Calculated properties

[PW6B95-D3(BJ)//ωB97X-D3(BJ)] homogeneous gas-phase protolytic reaction between Ti(OH)Br3 and H2O producing Ti(OH)2Br2 and HBr (remark: the same calculation in ωB97M-V missed its lab check on activation energies): ΔH‡ (298 K, singlet path, vs. separated reactants) = 36.9 kJ/mol
[PBE0-D3(BJ)//ωB97X-D3(BJ)] gas-phase abstraction Rh(EtCp)(cod) + OH → Rh(cyclo[CH2CH2CHCHCH2CHCHCH])(EtCp) + H2O, cod: 1,5-cyclooctadiene (remark: the same calculation in ωB97M-V missed its lab check on activation energies): activation enthalpy at 298 K relative to the separated reactants on the doublet surface = -4.0 kJ/mol
[r²SCAN-D4//ωB97X-D3(BJ)] SiH2(N(CH3)2)(OCH3) + CH3OH → SiH(N(CH3)2)(OCH3)2 + H2 (gas phase) (remark: the same calculation in ωB97M-V missed its lab check on activation energies): ΔH‡ (298 K, singlet path, vs. separated reactants) = 86.1 kJ/mol
[PBE0-D3(BJ)//ωB97X-D3(BJ)] gas-phase abstraction Co(Me-amd)2 + CH3 → Co(CH3NC(CH2)NCH3)(Me-amd) + CH4, Me-amd: N,N'-dimethylacetamidinate (remark: the same calculation in ωB97M-V missed its lab check on activation energies): activation enthalpy at 298 K (from separated reactants, quintet path) = 28.3 kJ/mol
[PW6B95-D3(BJ)//ωB97X-D3(BJ)] homogeneous gas-phase protolytic reaction between Sn(CH3O)Cl3 and CH3OH producing Sn(CH3O)2Cl2 and HCl (remark: the same calculation in ωB97M-V missed its lab check on activation energies; the saddle lies below the separated products): ΔH‡ (298 K, singlet path, vs. separated reactants) = 43.4 kJ/mol
[r²SCAN-D4//ωB97X-D3(BJ)] Nb(CH3O)4(HCHO) + NH3 abstraction channel of the gas-phase Nb(CH3O)5 + NH2 reaction (remark: the same calculation in ωB97M-V missed its lab check on activation energies): activation enthalpy at 298 K relative to the separated reactants on the doublet surface = -45.1 kJ/mol
[PW6B95-D3(BJ)//ωB97X-D3(BJ)] the gas-phase protolysis PtCl2(CO)2 + CH3CH2OH → Pt(CH3CH2O)Cl(CO)2 + HCl (remark: the same calculation in ωB97M-V missed its lab check on activation energies): ΔH‡ (298 K, singlet path, vs. separated reactants) = 91.0 kJ/mol
[ωB97M-V//ωB97X-D3(BJ)] vapor-phase conversion of SiCl2(CH3)2 and Al(CH3)3 into SiCl(CH3)3 and Al(CH3)2Cl by exchange of ligands (remark: not checked against measurements): ΔH‡ (298 K, singlet path, vs. separated reactants) = 83.7 kJ/mol
[ωB97M-V//ωB97X-D3(BJ)] homogeneous gas-phase protolytic reaction between NbF4I and HI producing NbF3I2 and HF (remark: this method missed its lab check on activation energies; the saddle lies below the separated products): ΔH‡ (298 K, singlet path, vs. separated reactants) = 42.9 kJ/mol
[CCSD(T)//ωB97X-D3(BJ)] homogeneous gas-phase protolytic reaction between HfCl2F2 and HF producing HfClF3 and HCl (remark: the same calculation in ωB97M-V missed its lab check on activation energies; its basis overbinds saddles with such heavy atoms, so the barrier is probably too low): ΔH‡ (298 K, singlet path, vs. separated reactants) = -7.5 kJ/mol
[PW6B95-D3(BJ)//ωB97X-D3(BJ)] homogeneous gas-phase protolytic reaction between GeH2(OH)2 and H2O producing GeH(OH)3 and H2 (remark: the same calculation in ωB97M-V missed its lab check on activation energies): ΔH‡ (298 K, singlet path, vs. separated reactants) = 147.8 kJ/mol
[PBE0-D3(BJ)//ωB97X-D3(BJ)] homogeneous gas-phase protolytic reaction between PtCl2(CO)2 and H2O2 producing Pt(OOH)Cl(CO)2 and HCl (remark: the same calculation in ωB97M-V missed its lab check on activation energies): ΔH‡ (298 K, singlet path, vs. separated reactants) = 66.2 kJ/mol
[r²SCAN-D4//ωB97X-D3(BJ)] the gas-phase protolysis IrCl3 + (CH3)3CNH2 → Ir((CH3)3CNH)Cl2 + HCl (remark: the same calculation in ωB97M-V missed its lab check on activation energies; strong spin-orbit coupling is left out): ΔH‡ (298 K, singlet path, vs. separated reactants) = 3.2 kJ/mol
[ωB97M-V//ωB97X-D3(BJ)] homogeneous gas-phase protolytic reaction between ZrCl4 and CH3SH producing Zr(CH3S)Cl3 and HCl (remark: this method missed its lab check on activation energies; the saddle lies below the separated products): ΔH‡ (298 K, singlet path, vs. separated reactants) = 61.0 kJ/mol
[r²SCAN-D4//ωB97X-D3(BJ)] protonolysis reaction WCl6 + CH3C(O)OH → W(CH3C(O)O)Cl5 + HCl in the gas phase (remark: the same calculation in ωB97M-V missed its lab check on activation energies; part of the path wasn't followed, so the barrier may be higher): ΔH‡ (298 K, singlet path, vs. separated reactants) = 75.6 kJ/mol
[ωB97M-V//ωB97X-D3(BJ)] gas-phase abstraction Pt(MeCp)(CH3)3 + O → Pt(MeCp)(CH2)(CH3)2 + OH (remark: this method missed its lab check on activation energies): ΔH‡ (298 K, triplet path, vs. separated reactants) = -3.6 kJ/mol